Within r²SCAN+rVV10, AgHfCl6 (C2/m) is found to have a nearest-neighbour Hf–Cl distance of 2.39 Å and a nearest-neighbour Ag–Cl distance of 2.48 Å.
Within r²SCAN, SrAgIn (Imm2) is found to have a nearest-neighbour Ag–In distance of 2.87 Å, a nearest-neighbour Sr–Ag distance of 3.38 Å and a nearest-neighbour Sr–In distance of 3.41 Å.
SrCo2Ga (R-3m) was studied in r²SCAN, where its nearest-neighbour Co–Ga distance equals 2.41 Å and its nearest-neighbour Sr–Co distance equals 2.90 Å.
ScZn4 (I4/mmm) was studied in r²SCAN, where its NN Zn–Zn separation equals 2.36 Å and its nearest-neighbour Sc–Zn distance equals 2.95 Å.
Within r²SCAN, Ti2Nb4Ge3C3 (C2/c) is found to have a nearest-neighbour Ti–C distance of 2.14 Å, a nearest-neighbour Nb–C distance of 2.18 Å and a nearest-neighbour Ti–Ge distance of 2.69 Å.
Hf4AlC2Bi (P-6m2) was studied in r²SCAN, where its nearest-neighbour Hf–C distance equals 2.27 Å, its nearest-neighbour Hf–Al distance equals 3.00 Å and its nearest-neighbour Hf–Bi distance equals 3.10 Å.
La4Co2Ag5 (P2/m) was studied in r²SCAN, where its NN Co–Co separation equals 2.26 Å, its nearest-neighbour Co–Ag distance equals 2.77 Å, its NN Ag–Ag separation equals 2.89 Å and its nearest-neighbour La–Co distance equals 2.97 Å.
Mg2Ru2SnGe (P4mm) was studied in r²SCAN, where its nearest-neighbour Ru–Ge distance equals 2.48 Å, its nearest-neighbour Ru–Sn distance equals 2.66 Å and its nearest-neighbour Mg–Ru distance equals 2.75 Å.
Co6OF11 (Amm2) was studied in r²SCAN+U, where its nearest-neighbour Co–O distance equals 1.74 Å and its nearest-neighbour Co–F distance equals 1.99 Å.
K2VPN4 (I-4) was studied in r²SCAN, where its nearest-neighbour P–N distance equals 1.63 Å, its nearest-neighbour V–N distance equals 1.79 Å and its nearest-neighbour K–N distance equals 2.91 Å.
SrCo2Fe(PO4)3 (Imma) was studied in r²SCAN+U, where its nearest-neighbour P–O distance equals 1.52 Å, its nearest-neighbour Fe–O distance equals 1.97 Å, its nearest-neighbour Co–O distance equals 2.09 Å and its nearest-neighbour Sr–O distance equals 2.66 Å.
Within r²SCAN, TaRh5In4 (P4/mmm) is found to have a nearest-neighbour Ta–Rh distance of 2.73 Å and a nearest-neighbour Rh–In distance of 2.77 Å.